Computed values

crystal; space group; functional; theoretical bandgap [eV]
Ag₆GeO₄(SO₄); I4₁/amd; r²SCANh; 0.68